First-principles data

crystal, space group, theory, result
Ta7CsTe4, Cmmm, r2SCAN+rVV10, B0 57 GPa
Ta7PbO19, C2, HSE, computed direct band gap 2.31 eV
Cs3LiGe4O10, P-421m, "derived from HSE06, and from the study of self-trapping (r2SCAN, with the carrier's self-interaction removed), with any spin-orbit correction", "computed energy gap, corrected for any spin-orbit coupling, minus the depth of the self-trapped hole (STH) state measured from the VBM 2.48 eV"
Ta3Co2Hg2, I4/mmm, r²SCAN, volume per atom 16.8 Å3/atom